Simulation summary

1. VZnBr₄ in C2/m, No. 12: HSE06+D3(BJ) (remark: not the ground state; without LO-TO splitting) highest zone-center phonon frequency 254 cm⁻¹